Simulation summary

According to DFT-PBE, AlGaO3 (R3c) has a lowest optical-branch frequency at the BZ center (negative for an imaginary mode) of 180.9 cm-1, a mean high-frequency relative permittivity of 3.836, a direction-averaged n(0) of 1.958 and an optical birefringence (extraordinary minus ordinary) of -0.028.

At the DFT-PBE level, CuAgCl2 (P3m1) (-1.2% biaxial strain in the (0001) plane) shows a lowest optical-branch frequency at the BZ center (negative for an imaginary mode) of 25.59 cm-1.

At the PET-OMat-S (machine-learned potential) level, Pt6FeMn (P4/mmm) shows a lowest optical-branch frequency at the BZ center (negative for an imaginary mode) of 75.63 cm-1.

Experimentally, unstrained ZnO (P63mc) has an electronic permittivity of 3.7. According to DFT-PBE, rock-salt ZnO (Fm-3m) (+2% biaxial strain in the (111) plane) has a lowest optical-branch frequency at the BZ center (negative for an imaginary mode) of 179.6 cm-1 and a mean high-frequency relative permittivity of 5.711.

At the PET-OMAD-S (machine-learned potential) level, In2Ba (P4/nmm) (-4.5% uniaxial strain along [110], other dimensions held) shows a lowest optical-branch frequency at the BZ center (negative for an imaginary mode) of 49.74 cm-1.

According to DFT (r2SCAN), LaBa2SbO6 (R-3) has a lowest optical-branch frequency at the BZ center (negative for an imaginary mode) of 34.98 cm-1.

According to DFT-PBE, ZnCdTe2 (P3m1) (+1% biaxial strain in the (0001) plane) has a lowest optical-branch frequency at the BZ center (negative for an imaginary mode) of 34.19 cm-1.

At the PET-MAD-S 1.6 (machine-learned potential) level, Zn5S2Se2Te (I-4m2) shows a lowest optical-branch frequency at the BZ center (negative for an imaginary mode) of 52.61 cm-1.

According to DFT (r2SCAN), AuCu3-type Sn3Y has a lowest optical-branch frequency at the BZ center (negative for an imaginary mode) of 62.73 cm-1.

According to PBE+D3(BJ), gamma-InSe (+2.25% uniaxial strain along [11-20], other dimensions held) has a lowest optical-branch frequency at the BZ center (negative for an imaginary mode) of 37.99 cm-1.

According to MACE-MPA-0 (machine-learned potential), Ti3Zr4VSi8 (Pm) has a lowest optical-branch frequency at the BZ center (negative for an imaginary mode) of 108.0 cm-1.

At the MACE-MPA-0 (machine-learned potential) level, SnZnLi2S4 (I-4) shows a lowest optical-branch frequency at the BZ center (negative for an imaginary mode) of 99.75 cm-1.

According to MACE-MPA-0 (machine-learned potential), MgCdSn2O4 (Pm) has a lowest optical-branch frequency at the BZ center (negative for an imaginary mode) of 51.04 cm-1.

At the SevenNet-0 (machine-learned potential) level, ZrTiCN (P4/mmm) (-1.5% uniaxial strain along [100]) shows a lowest optical-branch frequency at the BZ center (negative for an imaginary mode) of 168.6 cm-1.

At the DFT-PBEsol level, Ga4Sb3P (P-43m) (on the lattice of In4Sb3P) shows a lowest optical-branch frequency at the BZ center (negative for an imaginary mode) of 66.23 cm-1.

According to DFT-PBEsol, Ge-II has a lowest optical-branch frequency at the BZ center (negative for an imaginary mode) of 74.58 cm-1.

At the PET-OMat-S (machine-learned potential) level, LiRhO2 (Fd-3m) shows a lowest optical-branch frequency at the BZ center (negative for an imaginary mode) of 111.5 cm-1.

At the PET-OMat-S (machine-learned potential) level, rocksalt LaSb (Fm-3m) (+1% biaxial strain in the (001) plane) shows a lowest optical-branch frequency at the BZ center (negative for an imaginary mode) of 98.97 cm-1.

According to PET-OMat-S (machine-learned potential), PbFe2TiO6 (R3) has a lowest optical-branch frequency at the BZ center (negative for an imaginary mode) of 80.22 cm-1.

At the DFT (LDA) level, Al2SeS (P-6m2) (on the lattice of Ga2SeS) shows a lowest optical-branch frequency at the BZ center (negative for an imaginary mode) of 29.03 cm-1.

According to GFN1-xTB (tight binding), BN (P-6m2) (+1% biaxial strain in the (0001) plane) has a lowest optical-branch frequency at the BZ center (negative for an imaginary mode) of 11.82 cm-1.

According to DFT-PBEsol, Th2SbN2 (I4/mmm) has a lowest optical-branch frequency at the BZ center (negative for an imaginary mode) of 68.58 cm-1.

At the PET-OMat-S (machine-learned potential) level, LaAg2Mg (Fm-3m) shows a lowest optical-branch frequency at the BZ center (negative for an imaginary mode) of 57.96 cm-1.

According to DFT-PBEsol, CuLiO2 (C2/m) (at 2.5 GPa) has a lowest optical-branch frequency at the BZ center (negative for an imaginary mode) of 176.1 cm-1.

According to PET-OMat-S (machine-learned potential), Ni3PtGe4 (Pm) has a lowest optical-branch frequency at the BZ center (negative for an imaginary mode) of 79.10 cm-1.

According to DFT-PBE, HfSi5N8 (R-3m) has a lowest optical-branch frequency at the BZ center (negative for an imaginary mode) of 106.7 cm-1 and a mean high-frequency relative permittivity of 6.228.

According to DFT-PBE, C15 Al2Y (+1% biaxial strain in the (001) plane, other dimensions held) has a lowest optical-branch frequency at the BZ center (negative for an imaginary mode) of 150.2 cm-1.

According to PET-OMAD-S (machine-learned potential), ScZnInC2 (P-4m2) has a lowest optical-branch frequency at the BZ center (negative for an imaginary mode) of 44.22 cm-1.

At the MACE-MPA-0 (machine-learned potential) level, AlPO4 (I-4) (-2.25% biaxial strain in the (001) plane) shows a lowest optical-branch frequency at the BZ center (negative for an imaginary mode) of 121.7 cm-1.

In experiments on unstrained AlCl3 (C2/m), the refractive index is 1.56 (at 589 nm). According to PBE+D3(BJ), AlCl3 (C2/m) (-2.4% biaxial strain in the (001) plane) has a lowest optical-branch frequency at the BZ center (negative for an imaginary mode) of 118.9 cm-1, a mean high-frequency relative permittivity of 3.165 and a direction-averaged n(0) of 1.779.

At the DFT-PBE level, Al2B3N4P (Imm2) (+1.12% shear strain between [001] and [100]) shows a lowest optical-branch frequency at the BZ center (negative for an imaginary mode) of 209.1 cm-1.

According to DFT (r2SCAN), InGaAsSb (R3m) has a lowest optical-branch frequency at the BZ center (negative for an imaginary mode) of 45.61 cm-1.